Calculated properties

Task: estimate the transition-state theory on r2SCAN+rVV10 result for MoF6 adsorbed on a full inhibitor layer of acetic acid (bound by AcOH → C2H3O* + O* + ½ H2; 3.9 per nm²) on bare Mo(110) (1.54 nm² cell) (remark: not checked against measurements; the adsorbed precursor is ionized, so this holds only at about one per cell; with estimated vibrations).
Answer: Arrhenius E_a for molecular desorption at 400 °C 1.14 eV, log10 of the attempt frequency for molecular desorption in s⁻¹ at 400 °C 15.3, base-10 logarithm of the rate constant for desorption of the intact molecule in s⁻¹ at 250 °C 4.3, base-10 logarithm of the rate constant for desorption of the intact molecule in s⁻¹ at 400 °C 6.8 and base-10 logarithm of the rate constant for desorption of the intact molecule in s⁻¹ at 550 °C 8.4

Task: estimate the r2SCAN+rVV10 result for the reaction HfCl4 → HfCl3* + Cl* at a full inhibitor layer of CF3C2H4SH (bound by CF3C2H4SH → C3H4SF3* + ½ H2; 6.1 per nm²) on bare W(110) slab (in-plane cell area 1.48 nm²) (remark: not checked against measurements; a product has no bond to the surface, and might desorb; includes a rearrangement of the surface; the inhibitors move aside, over an unknown barrier).
Answer: energy of the adsorbed products relative to the separated reactants 0.47 eV

Q: What does transition-state theory on r2SCAN+rVV10 give for HfCl4 adsorbed on a full inhibitor layer of trichloro(propyl)silane (bound by Si(nPr)Cl3 + H* → SiC3H7Cl2* + HCl; 2.5 per nm²), less one molecule per cell, on amorphous HfO2 surface bearing 6.7 OH groups per nm² (at a gas pressure of 10 Pa, in a 1.19 nm² simulation cell) (remark: not checked against measurements; one patch of a glass that a learned potential made; with estimated vibrations)?
A: The lg θ_eq for molecular adsorption at 250 °C, with no reactions considered is 0.0.

Q: What does rev-vdW-DF2//r2SCAN+rVV10 give for the reaction MoO2Cl2 → MoO2Cl* + Cl* at a full inhibitor layer of (dimethylamino)trimethylsilane (bound by SiMe3(NMe2) → SiC5H14N* + ½ H2; 2.0 per nm²) on clean β-Mo2N-type tetragonal W2N(001) (in-plane cell area 1.46 nm²) (remark: not checked against measurements; its electronic state is in doubt; the slab has a lower form)?
A: The energy of the adsorbed products relative to the separated reactants is -5.22 eV.

Q: What does rev-vdW-DF2//r2SCAN+rVV10 give for the reaction [C8H18O3P]* + Ru(tmm)(CO)3 → [C8H18O3P]Ru(tmm)(CO)2* + CO (Ru(tmm)(CO)3 = tricarbonyl(trimethylenemethane)ruthenium) at a full inhibitor layer of octylphosphonic acid (bound by OctPO3H2 → PC8H18O3* + ½ H2; 5.4 per nm²) on bare Cu(111) slab (in-plane cell area 1.48 nm²) (remark: not checked against measurements; an inhibitor lifts off the surface, over an unknown barrier; from a constrained structure, not a true saddle)?
A: The transition-state energy relative to the separated reactants is 6.36 eV and the activation barrier relative to the adsorbed state is 6.63 eV.

Q: What does r2SCAN+rVV10 give for an inhibitor layer of pinacolborane (bound by HBpin → BC6H12O2* + ½ H2) on bare Ru(0001) slab (0.6 molecules per nm² in a 1.57 nm² surface cell)?
A: The mean Q_Bader of a molecule's largest adsorbed fragment is -0.15 e.

Q: What does transition-state theory on r2SCAN+rVV10 give for the reaction O-H* + NiCp2 → O-Ni(C5H5)* + CpH (NiCp2 = bis(cyclopentadienyl)nickel) on methylated amorphous SiO2 as a model for SiOCH, with 2.8 Si–CH3 nm⁻² and 1.4 OH nm⁻² (at a gas pressure of 10 Pa, in a 1.45 nm² simulation cell) (remark: not checked against measurements; one patch of a glass that a learned potential made; the slab may have a lower form)?
A: The E_A (Arrhenius) for volatile product desorption at 250 °C is 0.56 eV, the log10(A_des / s⁻¹) for the gaseous product at 250 °C is 16.8 and the log10 k in s⁻¹ for the product desorption step at 250 °C is 11.4.

Task: estimate the rev-vdW-DF2//r2SCAN+rVV10 result for the reaction O-H* + MoO2(acac)2 → O-MoO2(acac)* + Hacac (MoO2(acac)2 = bis(acetylacetonato)dioxomolybdenum) at a full inhibitor layer of (dimethylamino)trimethylsilane (bound by SiMe3(NMe2) + H* → SiC3H9* + C2H7N; 2.7 per nm²), less one molecule per cell, on amorphous Al2O3 with 7.2 OH per nm² (1.11 nm² cell) (remark: not checked against measurements; one patch of a glass that a learned potential made; the slab has a lower form).
Answer: transition-state energy relative to the separated reactants -0.40 eV, energy of the adsorbed products relative to the separated reactants -1.48 eV and net reaction energy with reactants and products at infinite separation -0.74 eV

Task: estimate the transition-state theory on rev-vdW-DF2//r2SCAN+rVV10 result for bis(ethylcyclopentadienyl)ruthenium adsorbed on a full inhibitor layer of methanesulfonic acid (bound by MeSO3H → CH3SO3* + ½ H2; 5.6 per nm²) on bare TiN(100) slab (at a gas pressure of 10 Pa, in a 1.78 nm² simulation cell) (remark: not checked against measurements; with estimated vibrations).
Answer: lg θ_eq for molecular adsorption at 250 °C, with no reactions considered -9.5

Task: estimate the r2SCAN+rVV10 result for the reaction Hf(OiPr)4 → C12H27HfO4* + H* (by C-H scission; Hf(OiPr)4 = tetraisopropoxohafnium) on bare Pt(111) slab (in-plane cell area 1.67 nm²) (remark: its electronic state is in doubt).
Answer: C–H separation at the saddle point for the bond that breaks 1.41 Å, lower bound on the magnitude of the imaginary vibrational frequency at the transition state 247 cm^-1 and ZPE correction to the transition-state energy, relative to the separated reactants -0.21 eV

Task: estimate the transition-state theory on HSE06-D3(BJ)//r2SCAN+rVV10 result for the reaction O-H* + Mo(PhEt)2 → O-Mo(PhEt)(PhEt·H)* (Mo(PhEt)2 = bis(ethylbenzene)molybdenum) on β-Si3N4(0001) with 6.0 OH and 6.0 NH per nm² (1.50 nm² cell, gas at 10 Pa) (remark: r2SCAN+rVV10 missed its lab check on sticking probabilities; a lower path may exist; the slab has a lower form).
Answer: Arrhenius E_a of the reaction from the adsorbed state at 250 °C 1.63 eV, decadic logarithm of the rate coefficient in s⁻¹ for reaction out of the adsorbed state at 250 °C -2.9, log10 of the rate constant of the reverse reaction in s⁻¹ at 250 °C 5.2 and log10 of the forward turnover frequency in s⁻¹ at 250 °C, neglecting the reverse reaction -8.5

Q: What does transition-state theory on HSE06-D3(BJ)//r2SCAN+rVV10 give for the reaction C6H11O* + H* → C6H12O at a full inhibitor layer of 3-hexyne (bound by hexyne + H* → C6H11*; 2.8 per nm²) on w-CoO(0001) with a bridging OH density of 5.7 × 10¹⁴ cm⁻² (Co native oxide model) (in-plane cell area 1.40 nm²) (remark: r2SCAN+rVV10 missed its lab check on layers' densities and losses)?
A: The E_A (Arrhenius) for volatile product desorption at 250 °C is 0.80 eV and the log10 k in s⁻¹ for the product desorption step at 250 °C is 10.8.

Q: What does transition-state theory on rev-vdW-DF2//r2SCAN+rVV10 give for the reaction Hf(NEtMe)4 → Hf(NEtMe)3* + NEtMe* (Hf(NEtMe)4 = tetrakis(ethylmethylamido)hafnium) on distorted cubic TaN(100), bare (at a gas pressure of 10 Pa, in a 1.54 nm² simulation cell) (remark: this method missed its lab check on sticking probabilities; a structure isn't fully relaxed; an approximate top, which may be no true saddle; its electronic state is in doubt; the ideal slab's distortion is peculiar to this cell)?
A: The Arrhenius E_a of the reaction from the adsorbed state at 250 °C is 0.59 eV, the decadic logarithm of the rate coefficient in s⁻¹ for reaction out of the adsorbed state at 250 °C is 7.2, the log10 of the rate constant of the reverse reaction in s⁻¹ at 250 °C is 3.3 and the log10 γ (γ = reaction probability per collision) at 250 °C is 0.0.

Q: What does ωB97M-V//r2SCAN+rVV10 give for the reaction Si-H* + Ru(dmbd)(CO)3 → Si-Ru(CO)3(dmbd·H)* (Ru(dmbd)(CO)3 = tricarbonyl(2,3-dimethylbutadiene)ruthenium) on Si(110) covered by a monolayer of hydrogen (one atom bound to each uppermost Si) (in-plane cell area 1.25 nm²) (remark: r2SCAN+rVV10 missed its lab check on barriers)?
A: The activation barrier relative to the adsorbed state is 1.58 eV and the transition-state energy relative to the separated reactants is 1.03 eV.

Q: What does r2SCAN+rVV10 give for the reaction Ru(EtCp)* + H2 → RuH* + EtCpH on amorphous WO3 with 4.1 OH per nm² (a model of tungsten's native oxide), carrying the product of O-H* + Ru(EtCp)(NC4H4) → O-Ru(EtCp)* + pyrrole (in-plane cell area 1.46 nm²) (remark: not checked against measurements; one patch of a glass that a learned potential made; the reference surface relaxed to a lower form)?
A: The energy of the adsorbed products relative to the separated reactants is 0.31 eV and the annealed-surface reaction energy, separated reactants to separated products is 2.90 eV.

Task: estimate the transition-state theory on ωB97M-V//r2SCAN+rVV10 result for the reaction MoO2(acac)* + H2 → MoHO(OH)(acac)* on amorphous MoO3 with 4.1 OH per nm² (a model of molybdenum's native oxide), carrying the product of O-H* + MoO2(acac)2 → O-MoO2(acac)* + Hacac (at a gas pressure of 10 Pa, in a 1.46 nm² simulation cell) (remark: not checked against measurements; a structure isn't fully relaxed; one patch of a glass that a learned potential made; the precursor's own reaction is doubtful; with estimated vibrations).
Answer: decadic logarithm of the rate coefficient in s⁻¹ for reaction out of the adsorbed state at 250 °C -7.6

Task: estimate the transition-state theory on r2SCAN+rVV10 result for the reaction [C6H6N]* + HfCl4 → Cl* + [C6H6N]HfCl3 at a full inhibitor layer of aniline (bound by aniline + OH* → C6H6N* + H2O; 3.3 per nm²) on OH-terminated hexagonal La2O3(0001) at a coverage of 10.0 OH nm⁻² (at a gas pressure of 10 Pa, in a 1.20 nm² simulation cell) (remark: not checked against measurements; from a constrained structure, not a true saddle; the constraint may raise the top; the products lie above the transition state; the slab has a lower form; the surface has many forms, and lower ones may exist; with estimated vibrations).
Answer: Arrhenius E_a of the reaction from the adsorbed state at 250 °C 0.31 eV, log10 of the prefactor of the reaction from the adsorbed state in s⁻¹ at 250 °C 13.1, decadic logarithm of the rate coefficient in s⁻¹ for reaction out of the adsorbed state at 250 °C 10.2 and log10 γ (γ = reaction probability per collision) at 250 °C -2.2

Task: estimate the transition-state theory on HSE06-D3(BJ)//r2SCAN+rVV10 result for the reaction [C2H5O]* + MoCl5 → Cl* + [C2H5O]MoCl4 at a full inhibitor layer of ethanol (bound by EtOH + OH* → C2H5O* + H2O; 4.5 per nm²) on hydroxylated m-ZrO2(-111) surface (4.5 bridging OH/nm²) (at a gas pressure of 10 Pa, in a 1.33 nm² simulation cell) (remark: not checked against measurements; from a constrained structure, not a true saddle; the top may be a constrained point on the way into the layer; with estimated vibrations).
Answer: Arrhenius E_a of the reaction from the adsorbed state at 400 °C 0.18 eV, decadic logarithm of the rate coefficient in s⁻¹ for reaction out of the adsorbed state at 400 °C 10.7 and log10 γ (γ = reaction probability per collision) at 400 °C -1.0

Task: estimate the transition-state theory on rev-vdW-DF2//r2SCAN+rVV10 result for the reaction Ru(EtCp)2 → C14H17Ru* + H* (by C-H scission; Ru(EtCp)2 = bis(ethylcyclopentadienyl)ruthenium) at a full inhibitor layer of (dimethylamino)trimethylsilane (bound by SiMe3(NMe2) → SiC5H14N* + ½ H2; 2.0 per nm²), less one molecule per cell, on bare Rh(111) slab (at a gas pressure of 10 Pa, in a 0.99 nm² simulation cell) (remark: not checked against measurements; assumes that the H is carried off; crowded by its periodic images; its electronic state is in doubt; r2SCAN+rVV10's magnetism here may be an artefact; with estimated vibrations).
Answer: log10(r_net / s⁻¹) per site at 150 °C, competing reactions neglected 3.3, log10(r_net / s⁻¹) per site at 250 °C, competing reactions neglected 2.4 and log10(r_net / s⁻¹) per site at 350 °C, competing reactions neglected 1.8

Q: What does transition-state theory on r2SCAN+rVV10 give for (tert-butyl)phosphine adsorbed on Si0.5Ge0.5(100)-(2×1), with one Cl on each dimer atom (1.22 nm² cell, gas at 10 Pa) (remark: not checked against measurements; a lower, reacted state exists; one random arrangement of the alloy)?
A: The lg θ_eq for molecular adsorption at 250 °C, with no reactions considered is -11.2.